We ran r2SCAN+rVV10//rev-vdW-DF2 on CH3CH(CH2)CH3_ads → CH3C(CH2)CH3_ads + H_ads on aluminum-terminated Ni2Al3(10-11) (remark: not checked against measurements) and found that its ΔrE for separately adsorbed species is -0.14 eV.